A neutral Si vacancy (site 1 of 2) in NbWSi2C4 in P3m1 (32-atom cell, from the pure elements) was studied in vdW-DF-C09 (remark: doubtful: it includes the strain energy of another functional's geometry), where its defect formation energy equals 6.11 eV.
The B_i⁰ defect in CaPtP in Pmc2_1, No. 26 (24-atom cell, from the pure elements) was studied in HSE06 (remark: doubtful: it includes the strain energy of another functional's geometry), where its defect formation energy equals 2.61 eV.